First-principles data

RPBE gives the point defect Cd$_\text{Ga}$ in ZnGaInO$_{4}$ (No. 160) (1 of 4 replaced) (remark: doubtful: it includes the strain energy of another functional's geometry) an energy of substitution of 3.53 eV.
rev-vdW-DF2 gives the point defect N$_\text{Ge}$ (next to 3 Ge and 1 Sn) in ordered Sn$_{0.4}$Si$_{0.1}$Ge$_{0.5}$ (No. 160) (6.67% N-doped) a density of states within about 0.4 eV of the Fermi energy of 0.224 states/eV per atom.